DFT results

substitutional zinc (Zn_Hf) near the interface in an amorphous HfO<sub>2</sub>-on-InGaZnO<sub>4</sub> stack, both layers amorphous, 2.6 Å into the amorphous HfO2 from interface 2, at a site bonded to 6 O by HSE06 (remark: one site in one model; a metastable level; includes a wider rearrangement of the stack; involves a charge at which the stack's own anions bond to each other; not converged with the cell's size; this method missed its lab check; includes rebonding) => vertical level above valence band of amorphous InGaZnO4 (charge +1 to 0) 3.49 eV, relaxation energy after the vertical transition (charge +1 to 0) 1.68 eV, vertical level above valence band of amorphous InGaZnO4 (charge 0 to +1) 0.28 eV, relaxation energy after the vertical transition (charge 0 to +1) 1.53 eV, mass-weighted displacement ΔQ between the charge states (+1/0) 7.8 amu^½ Å
substitutional nitrogen (N_O) near the interface in an amorphous Al<sub>2</sub>O<sub>3</sub>-on-InGaZnO<sub>4</sub> stack, both layers amorphous, 5.2 Å into the amorphous Al2O3 from interface 2, at a site bonded to 3 Al by HSE06 (remark: one site in one model; this method missed its lab check; includes rebonding) => vertical level above valence band of amorphous InGaZnO4 (charge -1 to 0) 0.40 eV, relaxation energy after the vertical transition (charge -1 to 0) 2.20 eV, mass-weighted displacement ΔQ between the charge states (0/-1) 7.5 amu^½ Å